Relaxed structures from a DFT study of interstitial H in amorphous In-Sn-Zn oxide (In:Sn:Zn = 1:1:1)

They can include metastable forms and reference structures, such as a clean host or a free molecule. Learned potentials proposed many of the starting structures, and made any amorphous part.

A periodic cell (HIn20O90Sn20Zn20, charge +1), relaxed in r2SCAN:
151
Lattice="12.3963 0 0 0 12.3963 0 0 0 12.3963" pbc="T T T"
O 11.454 1.191 0.003
O 2.851 4.758 0.029
Sn 8.968 8.24 0.001
O 7.325 1.354 0.108
O 12.024 4.599 0.238
Sn 5.612 8.752 0.228
O 1.708 2.326 0.385
O 7.621 9.667 0.457
O 9.508 6.399 0.644
O 0.353 7.367 0.595
O 6.664 4.391 0.7
O 5.176 10.605 0.682
O 4.427 1.8 0.778
Zn 10.144 4.405 0.919
In 7.839 11.711 0.975
Zn 6.14 2.624 1.223
O 12.094 10.235 1.19
Sn 1.245 4.158 1.349
O 3.056 11.897 1.332
In 2.471 7.664 1.407
O 9.645 2.441 1.497
In 7.601 5.873 1.658
Zn 1.392 10.971 1.674
O 9.918 11.959 1.743
O 4.633 7.828 1.776
Zn 11.305 7.147 1.966
O 9.842 8.566 1.969
In 11.34 1.389 2.193
In 2.873 1.388 2.265
O 1.892 5.866 2.296
O 0.911 0.337 2.613
O 12.289 3.246 2.578
O 2.245 9.388 2.583
In 4.575 11.082 2.64
O 6.576 11.971 2.608
O 2.666 3.393 2.651
O 9.03 4.779 2.831
In 10.604 10.342 2.824
O 7.067 7.458 2.877
Zn 8.462 2.945 2.985
O 6.455 2.716 3.182
O 4.989 5.358 3.481
Zn 8.628 8.302 3.641
O 11.578 6.549 3.714
Sn 5.202 7.418 3.653
O 4.303 0.577 3.78
Sn 2.987 5.031 3.813
Sn 6.509 0.858 4.129
O 4.767 9.568 4.092
O 8.496 1.447 4.228
O 3.205 7.202 4.224
O 9.044 10.093 4.215
O 11.258 0.922 4.27
O 11.977 10.577 4.314
Zn 0.344 3.241 4.43
In 10.088 5.468 4.587
Sn 2.593 9.119 4.59
Sn 0.651 12.317 4.582
In 5.744 3.943 4.939
O 2.315 11.092 4.94
O 1.338 4.861 4.98
O 8.845 7.051 5.115
O 1.442 1.716 5.194
O 10.695 3.514 5.191
O 3.687 3.67 5.252
Zn 0.458 6.581 5.365
O 0.845 8.489 5.414
Zn 3.569 1.591 5.508
O 5.525 7.179 5.613
O 6.891 11.779 5.627
Sn 9.917 1.579 5.653
O 5.699 1.885 5.698
O 7.227 4.925 6.005
In 5.47 10.184 6.119
Sn 8.678 10.485 6.13
O 7.258 9.109 6.211
Sn 12.075 9.903 6.243
Sn 7.357 7.029 6.456
O 3.603 9.262 6.51
O 0.258 11.84 6.533
O 11.406 5.896 6.587
O 9.567 12.165 6.637
Zn 2.526 4.591 6.74
O 10.28 9.452 6.909
O 8.397 2.103 7.006
Zn 11.635 3.832 6.965
Zn 2.553 10.945 7.047
O 2.008 6.545 7.108
O 2.915 0.546 7.184
In 0.899 1.386 7.349
O 11.191 1.766 7.252
In 4.088 7.153 7.311
In 6.628 0.918 7.352
O 4.396 5.006 7.528
O 1.099 3.52 7.635
In 8.224 4.067 7.609
O 0.943 9.751 7.854
O 5.428 11.45 7.882
O 8.56 6.404 7.974
O 6.134 7.484 8.089
O 10.176 4.198 8.223
Sn 10.501 6.234 8.356
O 5.178 2.041 8.486
O 8.379 10.29 8.545
In 9.803 0.468 8.633
In 1.22 7.73 8.705
O 11.354 7.99 8.817
In 3.897 0.402 9.059
Sn 5.108 4.005 9.098
O 7.61 0.464 9.214
O 3.334 7.733 9.212
O 0.662 0.598 9.273
O 7.122 4.169 9.312
Sn 9.971 9.37 9.319
O 2.829 10.956 9.347
Zn 1.342 4.305 9.371
O 11.052 11.091 9.397
In 6.642 10.902 9.56
Sn 0.761 10.96 9.573
O 3.229 4.04 9.935
Sn 6.682 7.336 9.982
O 10.085 1.817 10.108
Zn 10.436 3.749 10.122
O 1.268 6.103 10.134
O 10.859 5.679 10.229
O 5.361 5.844 10.343
O 8.593 8.021 10.28
Zn 3.326 9.325 10.309
O 1.069 9.143 10.463
O 5.782 9.132 10.519
Zn 6.499 1.377 10.62
O 0.201 3.18 10.559
O 5.297 12.193 10.633
O 2.876 1.278 10.765
In 3.312 6.217 10.818
O 5.453 3.032 10.974
Sn 0.796 1.298 11.213
Zn 7.211 4.207 11.287
H 0.012 3.696 11.415
O 10.468 9.328 11.443
Zn 12.205 6.184 11.475
O 0.655 11.671 11.516
O 9.122 3.727 11.644
O 9.081 12.058 11.616
Sn 3.543 2.966 11.737
O 3.551 8.119 11.926
Sn 9.332 1.707 11.978
Zn 0.035 8.994 12.059
O 6.946 7.236 12.186
In 10.974 11.43 12.197
Zn 4.26 12.243 12.238

A periodic cell (HIn20O90Sn20Zn20, charge +1), relaxed in HSE06:
151
Lattice="12.3963 0 0 0 12.3963 0 0 0 12.3963" pbc="T T T"
O 2.844 4.749 0.021
Sn 8.926 8.177 0.043
O 7.368 1.315 0.098
Sn 5.583 8.756 0.245
O 12.041 4.595 0.252
O 1.712 2.324 0.369
O 7.637 9.632 0.52
O 9.325 6.315 0.584
O 0.399 7.353 0.59
O 6.676 4.345 0.671
O 5.185 10.603 0.689
O 4.421 1.794 0.76
Zn 10.119 4.42 0.832
In 7.885 11.685 0.977
Zn 6.152 2.586 1.224
O 12.112 10.225 1.175
Sn 1.266 4.143 1.348
In 2.502 7.642 1.416
O 3.07 11.884 1.368
O 9.669 2.448 1.464
In 7.538 5.808 1.697
Zn 1.408 10.953 1.731
O 9.942 11.935 1.719
O 4.625 7.848 1.801
O 9.914 8.472 1.969
Zn 11.506 7.207 2.055
In 11.349 1.4 2.194
In 2.869 1.383 2.263
O 1.919 5.85 2.298
O 0.899 0.332 2.614
O 12.336 3.223 2.572
O 2.7 3.39 2.633
O 2.189 9.328 2.597
In 4.628 11.123 2.645
O 6.599 12.021 2.57
In 10.619 10.306 2.776
O 8.993 4.784 2.865
O 7.047 7.43 2.865
Zn 8.526 2.926 3.004
O 6.494 2.725 3.185
O 4.998 5.387 3.519
Zn 8.649 8.246 3.58
Sn 5.199 7.438 3.667
O 4.319 0.592 3.75
Sn 3.001 5.017 3.814
O 11.603 6.557 3.777
Sn 6.539 0.873 4.116
O 4.769 9.602 4.075
O 8.972 10.097 4.071
O 8.527 1.41 4.227
O 11.239 0.954 4.276
O 3.225 7.214 4.253
O 11.909 10.608 4.316
Zn 0.329 3.242 4.438
In 10.078 5.488 4.575
Sn 2.598 9.129 4.587
Sn 0.612 12.334 4.58
In 5.765 3.934 4.931
O 2.268 11.09 4.908
O 1.364 4.858 4.979
O 10.663 3.555 5.146
O 8.843 7.077 5.113
O 1.453 1.704 5.174
O 3.716 3.684 5.245
Zn 0.491 6.587 5.419
O 0.844 8.523 5.403
Zn 3.561 1.594 5.486
O 5.576 7.371 5.626
O 6.895 11.766 5.556
Sn 9.904 1.617 5.707
O 5.687 1.873 5.664
O 7.153 5.006 6.023
Sn 8.719 10.573 5.952
In 5.512 10.156 6.109
Sn 12.078 9.917 6.239
O 7.359 9.214 6.405
Sn 7.385 7.099 6.477
O 3.617 9.299 6.491
O 0.25 11.841 6.522
O 11.434 5.893 6.624
Zn 2.529 4.604 6.743
O 9.453 12.23 6.736
O 10.254 9.554 6.819
O 8.295 2.207 6.888
Zn 11.633 3.843 6.944
Zn 2.542 10.963 7.007
O 11.267 1.859 7.146
O 2.014 6.591 7.098
O 2.901 0.543 7.18
In 6.607 0.968 7.336
In 0.892 1.392 7.344
In 4.097 7.178 7.312
O 4.369 5.047 7.547
O 1.126 3.526 7.643
In 8.181 4.12 7.588
O 5.453 11.463 7.842
O 8.583 6.42 7.947
O 0.938 9.759 7.856
O 6.146 7.494 8.11
O 10.131 4.195 8.19
O 5.118 2.076 8.438
Sn 10.501 6.21 8.359
In 1.232 7.746 8.7
O 11.306 7.995 8.783
In 9.588 0.109 8.867
O 8.517 10.476 8.906
In 3.874 0.428 9.046
Sn 5.086 4.016 9.092
O 7.487 0.509 9.218
O 3.338 7.738 9.207
O 0.685 0.579 9.267
O 7.088 4.192 9.291
Zn 1.338 4.292 9.382
O 2.846 10.961 9.364
Sn 9.982 9.298 9.486
O 11.111 10.992 9.519
In 6.572 10.915 9.552
Sn 0.799 10.953 9.581
O 3.227 4.051 9.947
Zn 10.448 3.64 10.026
Sn 6.628 7.351 10.015
O 10.058 1.689 10.053
O 1.283 6.114 10.117
O 10.901 5.621 10.195
O 5.331 5.85 10.328
O 8.556 7.968 10.318
Zn 3.357 9.321 10.303
O 1.073 9.133 10.456
O 5.755 9.159 10.521
O 0.171 3.16 10.562
O 5.241 12.193 10.624
O 2.863 1.31 10.742
Zn 6.452 1.368 10.673
In 3.306 6.215 10.811
O 5.437 3.031 10.957
Sn 0.806 1.29 11.198
Zn 7.24 4.182 11.261
H 12.387 3.67 11.415
Zn 12.231 6.142 11.46
O 10.455 9.235 11.525
O 0.69 11.677 11.518
O 9.152 3.661 11.565
O 9.127 12.025 11.603
Sn 3.542 2.969 11.733
O 3.559 8.1 11.938
Sn 9.367 1.675 11.957
Zn 0.057 8.977 12.06
O 6.854 7.255 12.172
In 11.022 11.425 12.189
Zn 4.239 12.233 12.248
O 11.466 1.178 12.388

A periodic cell (HIn20O90Sn20Zn20, charge -1), relaxed in r2SCAN:
151
Lattice="12.3963 0 0 0 12.3963 0 0 0 12.3963" pbc="T T T"
O 2.684 4.855 0.002
O 11.45 1.177 0.078
O 7.212 1.11 0.216
Sn 8.916 8.032 0.159
Sn 5.604 8.766 0.195
O 1.622 2.421 0.356
O 0.598 7.536 0.637
O 7.632 9.518 0.591
O 5.229 10.652 0.638
O 6.808 4.141 0.737
O 11.937 5.175 0.69
O 9.124 6.122 0.73
O 4.311 1.837 0.751
In 7.827 11.621 1.01
Zn 6.107 2.406 1.19
O 12.146 10.284 1.154
O 3.058 11.92 1.317
O 9.46 2.325 1.421
Sn 1.177 4.205 1.377
In 2.552 7.745 1.49
Zn 1.404 11.023 1.704
O 9.915 11.858 1.744
In 7.293 5.726 1.821
O 4.663 7.923 1.814
Zn 11.66 6.8 2.002
O 10.022 8.272 1.995
In 11.203 1.424 2.197
In 2.835 1.414 2.281
O 1.916 5.919 2.358
O 0.897 0.373 2.622
O 12.28 3.211 2.585
O 2.669 3.442 2.625
In 4.56 11.068 2.606
O 2.341 9.499 2.663
In 10.665 10.186 2.702
O 6.574 11.87 2.689
Zn 8.357 2.847 2.847
O 7.094 7.51 2.858
O 6.341 2.602 3.144
O 8.197 4.672 3.448
O 5.124 5.452 3.412
Zn 8.732 8.195 3.594
Sn 5.266 7.524 3.695
O 4.258 0.556 3.78
Sn 3.079 5.061 3.798
O 11.51 6.392 3.843
O 8.983 10.076 3.991
Sn 6.493 0.825 4.136
O 4.808 9.622 4.126
O 3.284 7.242 4.226
O 11.934 10.656 4.245
O 11.237 1.091 4.335
O 8.47 1.502 4.331
Zn 0.372 3.263 4.416
In 9.843 5.395 4.475
Sn 0.601 12.389 4.576
Sn 2.611 9.136 4.668
In 6 4.008 4.852
O 1.403 4.856 4.969
O 1.517 1.744 5.148
O 2.198 11.07 5.1
O 3.877 3.782 5.198
O 8.897 7.103 5.172
O 10.677 3.658 5.265
O 0.801 8.485 5.34
Zn 0.445 6.542 5.41
Zn 3.63 1.678 5.476
O 6.936 11.778 5.608
O 5.718 1.899 5.689
O 5.645 7.351 5.652
Sn 9.887 1.717 5.791
Sn 8.765 10.594 5.878
In 5.561 10.15 6.121
Sn 12.114 9.981 6.176
O 7.191 5.006 6.266
O 7.414 9.221 6.398
O 3.658 9.272 6.529
O 0.094 11.965 6.497
Sn 7.46 7.1 6.563
Zn 2.619 4.657 6.712
O 10.29 9.571 6.701
O 9.456 12.273 6.738
Zn 11.766 4.04 6.907
O 2.152 6.637 6.954
O 8.358 2.319 7.084
O 11.841 5.991 7.111
Zn 2.712 10.969 7.137
O 2.989 0.623 7.176
In 6.653 0.999 7.338
In 0.971 1.416 7.309
O 11.311 2.032 7.259
In 4.172 7.213 7.358
O 1.238 3.532 7.54
O 4.394 5.084 7.576
O 0.953 9.795 7.788
O 5.355 11.431 7.826
In 8.215 4.191 7.933
O 8.765 6.452 7.984
O 6.203 7.505 8.167
O 10.24 4.231 8.446
O 5.274 2.188 8.525
In 1.167 7.722 8.495
Sn 10.604 6.191 8.689
O 11.325 8.05 8.827
O 8.482 10.277 8.937
In 9.502 12.229 8.903
O 7.463 0.294 9.118
In 3.891 0.526 9.077
O 0.707 0.549 9.187
Zn 11.021 2.678 9.209
Sn 5.019 4.143 9.192
O 3.222 7.801 9.177
Zn 1.291 4.234 9.339
O 2.848 10.991 9.298
O 7.026 4.929 9.487
In 6.486 10.809 9.528
O 11.089 10.861 9.584
Sn 0.768 10.958 9.552
Sn 9.939 9.176 9.669
O 3.119 4.048 9.929
O 1.136 6.112 9.967
O 10.375 1.201 10.118
Sn 6.641 7.1 10.07
Zn 3.236 9.355 10.32
O 0.158 3.084 10.352
O 5.029 5.93 10.405
O 1.076 9.143 10.428
O 8.074 2.649 10.54
O 8.536 7.839 10.457
O 5.795 9.055 10.517
Zn 6.536 1.402 10.62
O 5.248 12.247 10.594
O 10.712 6.063 10.677
O 2.825 1.312 10.771
In 3.091 6.342 10.825
O 5.326 3.128 10.994
Sn 0.711 1.351 11.165
Zn 7.121 4.113 11.313
Zn 0.039 6.278 11.535
O 0.662 11.717 11.48
H 10.183 3.385 11.566
O 9.038 11.978 11.605
Sn 3.42 3.035 11.732
O 10.43 9.181 11.668
Sn 9.265 1.691 11.853
O 3.519 8.207 11.952
Zn 0.076 9.06 12.051
Zn 10.181 4.826 12.157
O 6.762 7.115 12.232
In 10.979 11.48 12.171
Zn 4.248 12.309 12.218

A periodic cell (HIn20O90Sn20Zn20, charge -1), relaxed in HSE06:
151
Lattice="12.3963 0 0 0 12.3963 0 0 0 12.3963" pbc="T T T"
O 11.465 1.18 0.085
Sn 8.911 8.07 0.135
Sn 5.598 8.761 0.197
O 7.181 1.086 0.251
O 1.626 2.424 0.341
O 9.134 6.161 0.645
O 0.616 7.548 0.63
O 7.63 9.534 0.596
O 4.308 1.849 0.746
O 6.736 4.191 0.731
O 11.972 5.179 0.679
O 5.213 10.624 0.667
In 7.857 11.631 1.047
Zn 6.111 2.432 1.216
O 12.153 10.298 1.16
O 3.08 11.918 1.349
O 9.446 2.248 1.439
Sn 1.193 4.194 1.363
In 2.561 7.733 1.492
In 7.386 5.723 1.794
O 4.663 7.904 1.812
Zn 1.418 11.014 1.755
O 9.93 11.835 1.765
Zn 11.683 6.798 1.992
O 10.004 8.283 1.979
In 11.221 1.431 2.198
In 2.847 1.41 2.277
O 1.942 5.9 2.339
O 0.91 0.378 2.641
O 12.289 3.213 2.57
O 2.654 3.427 2.634
In 4.589 11.084 2.628
O 2.32 9.464 2.67
In 10.672 10.168 2.711
O 6.584 11.888 2.706
Zn 8.395 2.845 2.892
O 7.071 7.462 2.862
O 6.37 2.627 3.186
O 8.374 4.701 3.331
O 5.073 5.429 3.487
Zn 8.701 8.197 3.581
Sn 5.245 7.495 3.691
O 4.269 0.571 3.778
Sn 3.056 5.044 3.804
O 11.532 6.428 3.839
O 8.987 10.07 3.997
O 4.803 9.62 4.118
Sn 6.509 0.835 4.153
O 3.272 7.25 4.23
O 11.931 10.658 4.246
O 11.233 1.094 4.334
O 8.477 1.489 4.352
Zn 0.374 3.255 4.407
In 9.897 5.417 4.485
Sn 0.589 12.389 4.582
Sn 2.617 9.142 4.665
In 5.909 3.976 4.911
O 1.396 4.865 4.965
O 2.189 11.068 5.088
O 1.49 1.732 5.168
O 3.821 3.744 5.215
O 8.88 7.09 5.155
O 10.673 3.655 5.27
Zn 0.451 6.563 5.422
O 0.815 8.508 5.353
Zn 3.608 1.642 5.486
O 5.642 7.377 5.647
O 6.935 11.771 5.602
O 5.714 1.88 5.701
Sn 9.888 1.711 5.8
Sn 8.763 10.595 5.87
In 5.57 10.14 6.114
O 7.169 5.002 6.218
Sn 12.119 9.986 6.174
O 7.421 9.223 6.4
Sn 7.45 7.098 6.54
O 3.667 9.28 6.516
O 0.096 11.958 6.493
Zn 2.592 4.66 6.724
O 10.296 9.59 6.675
O 9.439 12.269 6.74
Zn 11.749 4.03 6.919
O 2.142 6.648 6.98
O 8.348 2.32 7.074
O 11.804 5.983 7.086
Zn 2.703 10.964 7.137
O 2.97 0.615 7.192
In 0.954 1.414 7.316
O 11.294 2.019 7.264
In 6.647 1.001 7.354
In 4.166 7.213 7.357
O 1.218 3.528 7.554
O 4.388 5.087 7.569
O 0.943 9.798 7.793
O 5.369 11.421 7.818
In 8.208 4.203 7.882
O 8.755 6.432 7.944
O 6.208 7.491 8.155
O 10.217 4.236 8.441
O 5.246 2.184 8.505
In 1.18 7.739 8.519
Sn 10.588 6.196 8.658
O 11.305 8.049 8.806
In 9.498 12.229 8.9
O 8.485 10.289 8.971
O 7.459 0.297 9.123
In 3.877 0.527 9.084
O 0.695 0.549 9.185
Zn 10.991 2.683 9.226
Sn 5.024 4.134 9.173
O 3.239 7.804 9.177
O 2.829 10.999 9.304
Zn 1.298 4.228 9.358
O 7.006 4.878 9.436
In 6.48 10.82 9.519
O 11.088 10.859 9.548
Sn 0.755 10.967 9.544
Sn 9.948 9.185 9.662
O 3.136 4.069 9.926
O 1.18 6.125 9.971
O 10.344 1.198 10.124
Sn 6.637 7.136 10.061
O 0.149 3.073 10.345
Zn 3.215 9.353 10.322
O 5.061 5.933 10.389
O 8.544 7.84 10.432
O 1.065 9.156 10.42
O 5.81 9.072 10.518
O 8.069 2.64 10.611
O 10.761 6.054 10.627
O 5.233 12.242 10.588
O 2.803 1.342 10.744
Zn 6.54 1.387 10.656
In 3.128 6.331 10.819
O 5.31 3.114 10.97
Sn 0.708 1.354 11.159
Zn 7.08 4.115 11.304
Zn 0.068 6.289 11.524
O 0.637 11.726 11.46
H 10.183 3.366 11.613
Sn 3.422 3.03 11.719
O 10.427 9.191 11.652
O 9.055 11.993 11.654
Sn 9.266 1.68 11.875
O 3.53 8.191 11.952
Zn 10.225 4.851 12.111
Zn 0.081 9.078 12.06
O 6.768 7.151 12.204
In 10.988 11.498 12.204
Zn 4.297 12.304 12.255
O 2.693 4.836 12.385

A periodic cell (In20O90Sn20Zn20), relaxed in r2SCAN:
150
Lattice="12.3963 0 0 0 12.3963 0 0 0 12.3963" pbc="T T T"
O 11.4 1.205 0.015
O 2.72 4.812 0.017
O 7.273 1.263 0.112
Sn 8.882 8.081 0.195
Sn 5.553 8.778 0.26
O 1.636 2.385 0.38
O 11.897 5.079 0.642
O 0.555 7.468 0.641
O 7.599 9.572 0.62
O 6.439 4.299 0.674
O 9.094 6.18 0.734
O 5.148 10.641 0.685
O 4.334 1.79 0.773
In 7.878 11.649 1.051
Zn 6.098 2.494 1.217
O 12.137 10.236 1.175
Sn 1.165 4.173 1.374
O 3.015 11.914 1.387
O 9.505 2.274 1.52
In 2.516 7.693 1.481
In 7.281 5.713 1.79
O 4.618 7.886 1.839
Zn 1.383 10.977 1.752
O 9.962 11.86 1.783
Zn 11.626 6.751 1.986
O 9.99 8.285 2.017
In 11.245 1.381 2.237
In 2.818 1.407 2.314
O 1.872 5.883 2.364
O 0.846 0.343 2.644
O 12.287 3.184 2.602
O 2.663 3.426 2.631
O 6.566 11.965 2.624
O 2.272 9.427 2.665
In 10.664 10.158 2.74
In 4.559 11.094 2.654
Zn 8.409 2.841 2.934
O 7.055 7.484 2.871
O 6.375 2.625 3.155
O 8.261 4.692 3.361
O 5.066 5.432 3.468
Zn 8.684 8.194 3.593
Sn 5.231 7.497 3.712
O 4.27 0.561 3.805
Sn 3.029 5.041 3.821
O 11.506 6.39 3.835
O 8.94 10.082 3.991
O 4.785 9.613 4.129
Sn 6.497 0.844 4.15
O 3.25 7.218 4.253
O 11.876 10.648 4.308
O 11.252 1.105 4.394
O 8.482 1.461 4.35
Zn 0.348 3.228 4.441
In 9.834 5.412 4.465
Sn 0.588 12.357 4.614
Sn 2.576 9.112 4.664
In 5.916 3.995 4.875
O 1.355 4.835 4.996
O 2.196 11.06 5.047
O 1.502 1.717 5.169
O 3.811 3.737 5.216
O 8.912 7.134 5.191
O 10.637 3.682 5.327
Zn 0.427 6.539 5.408
O 0.772 8.478 5.371
Zn 3.604 1.646 5.512
O 6.897 11.769 5.59
O 5.709 1.911 5.696
O 5.628 7.382 5.672
Sn 9.886 1.7 5.823
Sn 8.729 10.597 5.875
In 5.522 10.147 6.134
O 7.201 5.038 6.157
Sn 12.06 9.94 6.226
O 7.386 9.237 6.443
O 3.622 9.277 6.537
O 0.115 11.913 6.544
Sn 7.452 7.124 6.557
Zn 2.604 4.633 6.733
O 10.228 9.573 6.753
O 9.418 12.256 6.769
Zn 11.787 4.078 6.925
O 2.17 6.616 6.952
O 8.337 2.263 7.075
Zn 2.606 10.935 7.11
O 2.922 0.549 7.176
O 11.899 6.059 7.181
In 0.937 1.399 7.335
O 11.291 2.007 7.303
In 6.604 0.992 7.366
In 4.17 7.185 7.351
O 1.227 3.517 7.587
O 4.402 5.048 7.555
In 8.278 4.202 7.748
O 0.914 9.749 7.828
O 5.394 11.453 7.844
O 8.707 6.421 8.006
O 6.199 7.49 8.181
O 5.096 2.083 8.437
O 10.271 4.262 8.38
In 1.162 7.654 8.502
Sn 10.571 6.224 8.694
O 11.274 8.09 8.85
In 9.445 12.28 8.912
O 8.438 10.356 8.997
In 3.829 0.456 9.074
Sn 5.062 4.018 9.107
O 0.643 0.545 9.232
Zn 11.021 2.725 9.23
O 3.255 7.745 9.196
O 7.394 0.437 9.256
O 2.805 10.95 9.319
Zn 1.328 4.197 9.391
O 7.044 4.346 9.353
In 6.458 10.849 9.568
Sn 0.74 10.94 9.585
O 11.049 10.934 9.639
Sn 9.913 9.232 9.686
O 3.195 4.054 9.963
O 1.209 6.076 9.994
O 10.004 1.424 10.068
Sn 6.597 7.271 10.111
Zn 3.188 9.302 10.337
O 0.129 3.083 10.398
O 5.218 5.838 10.366
O 8.519 7.883 10.456
O 1.046 9.124 10.457
O 5.738 9.111 10.552
O 5.152 12.162 10.64
Zn 6.396 1.308 10.722
O 10.746 6.053 10.66
O 2.82 1.314 10.775
In 3.218 6.254 10.801
O 5.382 2.98 10.947
Sn 0.74 1.349 11.19
Zn 7.112 4.13 11.312
O 8.967 3.553 11.413
Zn 0.072 6.212 11.524
O 0.669 11.718 11.524
O 10.402 9.205 11.686
O 9.054 11.981 11.673
Sn 3.477 3.006 11.762
Sn 9.307 1.678 11.975
O 3.526 8.134 11.952
Zn 10.132 4.856 12.108
Zn 0.04 8.999 12.071
O 6.747 7.194 12.241
In 10.999 11.447 12.208
Zn 4.144 12.252 12.251

A periodic cell (HIn20O90Sn20Zn20, charge +1), relaxed in r2SCAN:
151
Lattice="12.3963 0 0 0 12.3963 0 0 0 12.3963" pbc="T T T"
O 11.44 1.207 0
O 12.098 4.561 0.004
O 2.81 4.771 0.02
O 7.306 1.291 0.112
Sn 8.865 8.158 0.127
Sn 5.571 8.738 0.292
O 1.696 2.34 0.372
O 7.573 9.63 0.561
O 6.572 4.338 0.7
O 9.333 6.287 0.73
O 0.354 7.336 0.654
O 5.095 10.586 0.688
O 4.398 1.781 0.782
In 7.869 11.699 1.012
Zn 6.145 2.543 1.236
O 12.098 10.217 1.19
Sn 1.255 4.149 1.341
In 2.467 7.654 1.448
O 3.019 11.902 1.385
O 9.535 2.337 1.497
Zn 1.368 10.979 1.716
O 9.941 11.923 1.744
In 7.496 5.713 1.811
O 4.585 7.839 1.826
O 9.87 8.452 2.013
Zn 11.375 7.101 2.06
In 11.276 1.442 2.203
In 2.856 1.391 2.302
O 1.873 5.852 2.322
O 12.291 3.285 2.544
O 0.847 0.362 2.608
O 2.691 3.403 2.638
O 2.18 9.366 2.615
O 6.568 11.976 2.604
In 4.579 11.106 2.654
O 7.038 7.487 2.832
In 10.607 10.282 2.782
Zn 8.495 2.895 2.989
O 6.437 2.671 3.175
O 8.483 4.757 3.365
O 5.04 5.405 3.5
Zn 8.601 8.268 3.622
Sn 5.211 7.458 3.689
O 4.294 0.576 3.795
Sn 3.022 5.025 3.822
O 11.526 6.476 3.792
O 8.914 10.134 4.046
Sn 6.519 0.858 4.134
O 4.753 9.596 4.103
O 11.255 1.063 4.342
O 8.507 1.422 4.311
O 3.218 7.201 4.259
O 11.882 10.638 4.321
Zn 0.332 3.241 4.402
Sn 2.564 9.119 4.608
Sn 0.598 12.355 4.578
In 9.955 5.493 4.651
In 5.876 3.973 4.905
O 1.352 4.85 4.981
O 2.235 11.086 4.952
O 1.487 1.725 5.16
O 10.668 3.586 5.223
O 3.777 3.712 5.238
O 8.856 7.181 5.193
Zn 0.456 6.582 5.384
O 0.788 8.514 5.395
Zn 3.6 1.635 5.497
O 6.876 11.778 5.602
O 5.712 1.903 5.689
O 5.586 7.381 5.656
Sn 9.897 1.661 5.787
Sn 8.697 10.594 5.939
In 5.489 10.151 6.128
O 7.175 5.029 6.152
Sn 12.049 9.944 6.248
O 7.343 9.236 6.463
O 3.587 9.278 6.513
O 0.164 11.903 6.518
Sn 7.399 7.113 6.551
Zn 2.558 4.626 6.718
O 11.462 5.956 6.705
O 10.22 9.578 6.811
O 9.433 12.249 6.782
Zn 11.758 3.994 6.854
O 8.345 2.253 7.026
O 2.024 6.608 7.035
Zn 2.562 10.951 7.032
O 2.925 0.52 7.172
In 0.947 1.38 7.327
O 11.295 1.964 7.289
In 4.102 7.187 7.309
In 6.616 0.98 7.353
O 1.174 3.522 7.584
O 4.337 5.065 7.556
In 8.272 4.173 7.726
O 0.955 9.804 7.839
O 5.398 11.433 7.868
O 8.649 6.415 8.013
O 6.148 7.48 8.164
O 5.091 2.066 8.418
O 10.278 4.237 8.359
Sn 10.561 6.219 8.5
In 1.237 7.768 8.623
O 11.348 8.046 8.715
In 9.468 12.28 8.935
O 8.467 10.354 8.975
In 3.871 0.4 9.062
Sn 5.055 3.999 9.068
O 7.418 0.44 9.241
O 0.68 0.534 9.246
Zn 11.049 2.704 9.19
O 3.319 7.743 9.208
O 7.025 4.328 9.308
Zn 1.36 4.208 9.367
O 2.844 10.924 9.409
Sn 9.971 9.204 9.587
In 6.499 10.836 9.578
Sn 0.789 10.923 9.619
O 11.091 10.911 9.598
O 3.21 4.021 9.956
O 1.245 6.072 9.988
O 10.061 1.424 10.076
Sn 6.604 7.271 10.075
Zn 3.374 9.305 10.345
O 0.17 3.06 10.398
O 5.264 5.815 10.399
O 8.519 7.921 10.398
O 10.739 6.099 10.491
O 1.023 9.079 10.479
O 5.696 9.091 10.564
Zn 6.433 1.303 10.72
O 5.207 12.147 10.656
O 2.868 1.266 10.776
In 3.254 6.217 10.803
O 5.416 2.978 10.935
Sn 0.793 1.299 11.197
O 8.936 3.554 11.333
Zn 7.07 4.157 11.283
Zn 0.006 6.312 11.423
H 12.255 3.906 11.624
O 10.418 9.201 11.614
O 0.683 11.678 11.552
O 9.068 12.001 11.633
Sn 3.531 2.96 11.751
Zn 10.014 4.967 11.883
Sn 9.333 1.708 11.969
O 3.49 8.079 11.956
Zn 0.027 8.979 12.104
O 6.845 7.204 12.236
In 10.993 11.445 12.198
Zn 4.158 12.222 12.244
